Computed values

crystal, case, functional, remark, E_rel of the initial state (ref. charge-neutral passivated site alone and free H₂S) [eV]
"near-interface Si dangling-bond defect (two Ge neighbors, one O neighbor) in HfO₂/SiO₂/strained Si₀.₇₅Ge₀.₂₅(001) (lattice-matched in plane to Si)", "0.4 Å into the Si0.75Ge0.25 from interface 4, the lower (001) face of Si0.75Ge0.25 against SiO2, total charge 0, reaction: Si-H + H2S → Si-SH + H2", HSE06, one path at one site in one model; not checked against measurements, -0.22